At the r2SCAN+rVV10 level, KPbYCl6 (P-31c, trigonal) shows a calculated minimum direct band gap with spin-orbit coupling of 4.20 eV.